First-principles data

According to HSE06 on r²SCAN geometries, an In atom (bonded to 5 O; to 6 O without the defect; 2.42 Å from the defect) at an O vacancy (charge 0; the missing O was bonded to 2 In and 1 Ga; nearest metals Ga at 1.9 Å, In at 1.9 Å, In at 2.4 Å, Zn at 3.3 Å and Zn at 3.4 Å) in low-density amorphous InGaZnO₄ (4.75 g/cm³) (remark: such values missed their lab check, which had only other elements; a learned potential made the glass; the structure isn't a minimum in HSE06) has a quadrupole coupling C_Q of ¹¹⁵In of 194 MHz.